Crystal & Space group & Method & Result \\
\hline
La3Au2 & P4/mbm & r2SCAN & n(La 5d) per atom summed over filled states 2.2; band center ε_5d − EF of occupied La states -1.65 eV; n(La 4f) per atom summed over filled states 0.1; band center ε_4f − EF of occupied La states -1.75 eV; n(Au 5d) per atom summed over filled states 9.5; band center ε_5d − EF of occupied Au states -4.97 eV \\
La2FeAuN & #123 & r2SCAN & n(Au 5d) per atom summed over filled states 9.5; band center ε_5d − EF of occupied Au states -4.90 eV; n(N 2p) per atom summed over filled states 4.1; band center ε_2p − EF of occupied N states -4.27 eV \\
UVB4 & #55 & r2SCAN & n(U 6d) per atom summed over filled states 2.8; band center ε_6d − EF of occupied U states -4.05 eV; n(U 5f) per atom summed over filled states 2.8; band center ε_5f − EF of occupied U states -1.01 eV; n(V 3d) per atom summed over filled states 3.7; band center ε_3d − EF of occupied V states -2.22 eV \\
Sr3Mn2O7 & #139 & r2SCAN+U & n(Mn 3d) per atom summed over filled states 4.8; barycentre of the filled part of the Mn 3d band referenced to the valence band edge Ev -4.08 eV; n(O 2p) per atom summed over filled states 5.1; barycentre of the filled part of the O 2p band referenced to the valence band edge Ev -2.14 eV \\